{"compound": "monoclinic Zr3FeCu", "space_group": "C2/m, monoclinic", "system": "(100) facet, 15.7-Å-thick slab", "method": "optPBE-vdW", "work function [eV]": 3.20}